Formula; Symmetry; Case; Method; Remark; Result
K2BC3N3; #43; substitutional arsenic on the nitrogen site (4-fold site), 1 in every 12 substituted; DFT-r2SCAN; -; computed E_gap (HOMO-LUMO) 1.649 eV
ordered Sn0.1875Ge0.6875Si0.125; #156; substitutional aluminum on the germanium site (site 8 of 11), 1 in every 33 substituted; DFT (LDA); -; computed E_gap (HOMO-LUMO) 0.000 eV
ordered In0.5Ga0.5P0.25As0.75; #6; substitutional magnesium on the gallium site (next to 3 As and 1 P), Mg doping level: 12.5%; vdW-DF2; -; computed E_gap (HOMO-LUMO) 0.000 eV
ordered Ga0.875Al0.125N; #156; substitutional carbon on the nitrogen site (site 6 of 8), C doping level: 12.5%; DFT-HSE06; -; computed E_gap (HOMO-LUMO) 0.000 eV
MgVO3; #63; substitutional antimony on the vanadium site, 1 in every 6 substituted; HISS; -; "computed E_gap (HOMO-LUMO) 1.681 eV; net spin magnetisation per cell 4 μB; largest local magnetic moment (spin contribution) 0.788 μB"
Al5P2As3; C2; Se substituting for As (site 1 of 2), 16.7% Se; DFT-HSE06; -; computed E_gap (HOMO-LUMO) 0.000 eV
Mg2Cr3GaS8; #166; neutral chromium-on-magnesium antisite defect, 28 atoms/cell; DFT-PBEsol; not the ground state; computed E_gap (HOMO-LUMO) 0.000 eV
ordered W0.25Mo0.75; #225; substitutional iron on the molybdenum site (next to 4 Mo and 4 W), Fe doping level: 4.17%; DFT-HSE06; -; "computed E_gap (HOMO-LUMO) 0.000 eV; largest local magnetic moment (spin contribution) 3.106 μB"
In2AlPSb2; #156; -; DFT-HSE06; -; computed E_gap (HOMO-LUMO) 0.084 eV
Cu2HgSnS4; #121; substitutional cadmium on the mercury site, 1 in every 4 substituted; DFT-r2SCAN; -; computed E_gap (HOMO-LUMO) 0.049 eV
ordered Cd0.5Hg0.5S0.625Te0.375; #6; substitutional arsenic on the tellurium site (site 1 of 3), 1 in every 6 substituted; r²SCAN+D3(BJ); doubtful: the moment doesn't fit the electron count, so bands are partly filled on this k-mesh; computed E_gap (HOMO-LUMO) 0.000 eV
CdSnAsSb; #24; neutral antimony self-interstitial, 32 atoms/cell; DFT-HSE06; -; computed E_gap (HOMO-LUMO) 0.000 eV
MgInBi; #216; -; DFT-HSE06; -; computed E_gap (HOMO-LUMO) 0.054 eV
chalcopyrite CdSnAs2; I-42d; Mo substituting for Cd, 1 in 8; DFT-HSE06; -; computed E_gap (HOMO-LUMO) 0.034 eV
Sc3In3TiSe8; #166; substitutional phosphorus on the selenium site (next to 2 Sc and 1 Ti), P doping level: 12.5%; DFT-HSE06; -; computed E_gap (HOMO-LUMO) 0.000 eV
In5GaAs2Sb4; Cm; Ti substituting for In (site 2 of 5), 1 in 15; vdW-DF; doubtful: the moment doesn't fit the electron count, so bands are partly filled on this k-mesh; computed E_gap (HOMO-LUMO) 0.000 eV
PbSnSSe; #8; substitutional bromine on the sulfur site (site 1 of 2), 1 in every 9 substituted; DFT-PBEsol; -; computed E_gap (HOMO-LUMO) 0.000 eV
ordered Ta1.75Nb0.25C; #156; substitutional chlorine on the carbon site (site 4 of 4), 1 in every 16 substituted; r²SCAN+SOC; -; computed E_gap (HOMO-LUMO) 0.000 eV
cinnabar-type HgSe; P3221; B substituting for Hg, 1 in 12; DFT-HSE06; -; computed E_gap (HOMO-LUMO) 0.000 eV
beta-Ge3N4; -; substitutional antimony on the nitrogen site (site 2 of 2), 1 in every 16 substituted; DFT-HSE06; doubtful: the k-points may have missed a band edge, or a crossing of bands; computed E_gap (HOMO-LUMO) 0.067 eV
ordered Ga0.875Al0.125Te0.5Se0.5; #156; neutral selenium-on-gallium antisite defect (site 6 of 7), 48 atoms/cell; r²SCAN+D3(BJ); -; computed E_gap (HOMO-LUMO) 0.074 eV
BaZrAs2O8; P-3; Bi substituting for As, 1 in 6; DFT-HSE06; -; computed E_gap (HOMO-LUMO) 3.615 eV
2H-Si; -; substitutional gold atom, 1 in every 48 substituted; TASK; -; computed E_gap (HOMO-LUMO) 0.000 eV
Ca2Mg2CuP3; #194; neutral calcium-on-magnesium antisite defect, 48 atoms/cell; DD-RSH-CAM; -; computed E_gap (HOMO-LUMO) 1.291 eV
H6CoN2Cl2; Imma; neutral N-on-Cl antisite, 44-atom cell; MS-PBEl; -; computed E_gap (HOMO-LUMO) 0.448 eV
KHClI; #6; neutral hydrogen vacancy, 32 atoms/cell; CAM-B3LYP; -; "computed E_gap (HOMO-LUMO) 4.837 eV; net spin magnetisation per cell 1 μB; largest local magnetic moment (spin contribution) 0.427 μB"
Al4NP3; #38; neutral aluminum vacancy (next to 4 P), 32 atoms/cell; DFT-HSE06; -; computed E_gap (HOMO-LUMO) 0.000 eV
Al16P10SiAs5; P1; close pair; DFT-HSE06; -; computed E_gap (HOMO-LUMO) 1.262 eV
GaAs; -; substitutional iridium on the gallium site, 1 in every 16 substituted; DFT-r2SCAN; -; computed E_gap (HOMO-LUMO) 0.000 eV
Bi3Te2S; P-3m1; Br substituting for Te (6-fold site), 1 in 12; HSE06+D3(BJ); -; computed E_gap (HOMO-LUMO) 0.000 eV
FeSi-type RuSi; -; substitutional platinum on the silicon site, 1 in every 16 substituted; DFT-PBEsol; -; computed E_gap (HOMO-LUMO) 0.000 eV
Pb4S3Te; Amm2; neutral Te vacancy, 32-atom cell; DD-RSH-CAM; -; computed E_gap (HOMO-LUMO) 0.147 eV